DFT results

crystal	space group	system	theory	remark	result
w-AlN	-	Zn_Al-Zn_Al, charge -1, spin 1/2, about Cs symmetry, nucleus: N with 3 Al at 1.85 to 1.88 Å and 1 Zn at 2.00 Å, 3.21 Å from the atom with the most spin, mean of 2 alike	r2SCAN on HSE06 geometries	-	C_Q(¹⁴N) 0.98 MHz; ∫(ρ↑ − ρ↓) dV over the atom's Voronoi cell 0.064 electrons
BN	F-43m	S on N's site next to a vacancy of N, charge +1, spin 1/2, about Cs symmetry, nucleus: N with 4 B at 1.55 to 1.58 Å, 3.14 Å from the atom with the most spin, mean of 2 alike	DD-PBE0 on HSE06 geometries	a lower, rearranged state exists; the sign means little, as η is near 1	C_Q(¹⁴N) 0.65 MHz